Simulation summary

- HfZrO$_{4}$ [Pc], S$_\text{O}$ center, on the O site with 2 Hf + 1 Zr neighbours at a mean 2.11 Å, net spin 0 μB at charge +2 and 1 μB at charge +1, in a metastable form at charge +1: HISS + one-dimensional multiphonon theory with HSE06 coupling (remark: a lower electronic state was found; one charge is never the lowest (negative U); the carrier changes its orbital on the way; one vibration describes it poorly; from an extrapolated curve; other routes probably dominate; such values missed their lab check badly, and real capture can be far faster) direct multiphonon-emission cross section for conduction-band electron capture at 300 K, q = +2 6.2e-15 cm²
- monoclinic ZrO$_{2}$ [P2$_{1}$/c], Ir$_\text{Zr}$ center, net spin 1 μB at charge 0 and 0 μB at charge -1: HSE06 + one-dimensional multiphonon theory (remark: other routes probably dominate; such values missed their lab check badly, and real capture can be far faster) direct multiphonon-emission cross section for conduction-band electron capture at 300 K, q = 0 3.7e-24 cm², direct multiphonon-emission cross section for conduction-band electron capture at 450 K, q = 0 3.2e-23 cm², C$_{n}$ (300 K, direct multiphonon capture, defect charge q = 0 before capture) 2.5e-17 cm³/s, thermal activation energy of σ$_{n}$ near 300 K, electron capture at q = 0 0.11 eV
- zinc blende GaP, Ag$_\text{Ga}$ center, net spin 1 μB at charge -1 and 0 μB at charge -2: HSE06 + one-dimensional multiphonon theory (remark: from an extrapolated curve; other routes probably dominate; such values missed their lab check badly, and real capture can be far faster) direct NMP hole capture cross section, 300 K, charge state -2 1.1e-22 cm², direct NMP hole capture cross section, 150 K, charge state -2 1.1e-24 cm², direct NMP hole capture cross section, 450 K, charge state -2 4.9e-21 cm², hole capture coefficient C$_{p}$ at 300 K by direct multiphonon capture, initial charge state -2 1.5e-15 cm³/s, thermal activation energy of σ$_{p}$ near 300 K, hole capture by the defect in charge state -2 0.23 eV
- zinc blende BN, N$_\text{i}$ center, net spin 2 μB at charge +1 and 1 μB at charge 0: HISS + one-dimensional multiphonon theory with HSE06 coupling (remark: such values missed their lab check badly, and real capture can be far faster) direct NMP hole capture cross section, 300 K, charge state 0 9.3e-19 cm²